First-principles data

Task: estimate the PBEsol+D3(BJ) result for Al4PAs3 in Pmm2.
Answer: m_e* 0.29 m₀

Q: What does LDA give for Nb4AlC3 MAX phase (pressure: 8 GPa)?
A: The computed E_gap is 0.0 eV.
Experimentally, Nb4AlC3 (Ti4AlN3 type, P63/mmc) at ambient pressure has a band gap of 0 eV (metallic, no gap).

Task: estimate the PBEsol+D3(BJ) result for Bi3Sb in R3m (under biaxial strain of +0.5% in the (0001) plane).
Answer: cell volume per atom 32 Å^3/atom

Task: estimate the r2SCAN+rVV10 result for ScHO2 in Cmc21 (pressure: 4 GPa) (remark: doubtful).
Answer: hole effective mass (harmonic mean over directions) 1.042 m₀

Task: estimate the PET-OMAD-S (machine-learned potential) result for Al2NP in P3m1 (-2% biaxial strain in the (11-20) plane).
Answer: lowest zone-center optical phonon frequency (negative if imaginary) 148.3 cm^-1

Q: What does PBE give for HfMoN2 in P4/nmm?
A: The cell volume per atom is 11 Å^3/atom.

Task: estimate the PET-MAD-S 1.6+D3(BJ) (machine-learned potential) result for Sn4S7Se in P3m1 (under biaxial strain of +1.2% in the (0001) plane).
Answer: strain energy per atom 3.304 meV atom⁻¹ and average in-plane stress (tensile positive) 1.860 GPa

Task: estimate the GW (G0W0 from PBEsol) result for Na3GaF6 in Fm-3m (keeping the Na3InF6 lattice).
Answer: computed E_gap 9.1 eV

Q: What does MACE-MPA-0 (machine-learned potential) give for GeSc2Te4 in I-4m2?
A: The lowest zone-center optical phonon frequency (negative if imaginary) is -42.94 cm^-1.

Q: What does PBEsol give for orthorhombic MgSiO3 perovskite (pressure: 2.5 GPa)?
A: The computed E_gap is 5.9 eV.
Measurements on MgSiO3 (enstatite, Pbca) at ambient pressure find a band gap of 8.8 eV (300 K, normal-incidence specular reflectance).

Q: What does PBEsol give for AlBa2NbO6 in P4/mmm?
A: The Hill-averaged shear modulus G_H is 110.4 GPa, the E_VRH is 272.0 GPa, the elastic stiffness constant C11 is 323.6 GPa, the elastic stiffness constant C12 is 105.5 GPa and the elastic stiffness constant C13 is 106.3 GPa.

Q: What does PBEsol give for ZrTl in P4/nmm?
A: The cell volume per atom is 23 Å^3/atom.

Task: estimate the SevenNet-0 (machine-learned potential) result for RuPdAl2 in P4/mmm.
Answer: Hill-averaged shear modulus G_H 49.49 GPa, E_VRH 135.6 GPa, elastic stiffness constant C11 255.2 GPa, elastic stiffness constant C12 172.5 GPa, elastic stiffness constant C13 142.7 GPa and elastic stiffness constant C33 182.6 GPa

Task: estimate the r²SCAN result for Cr2PCl in P4mm.
Answer: net spin moment 0.0 μ_B/atom

Q: What does PBE give for In4As3Sb in Amm2?
A: The lattice parameter along the a axis is 4.443 Å, the lattice parameter b is 8.894 Å, the c lattice constant is 12.57 Å, the volumetric mass density is 5.388 g cm⁻³ and the average nearest-neighbour interatomic distance is 2.695 Å.

Task: estimate the PBEsol result for PdNi2Sn in Fm-3m.
Answer: lattice parameter along the a axis 6.009 Å, volumetric mass density 10.48 g cm⁻³ and average nearest-neighbour interatomic distance 2.602 Å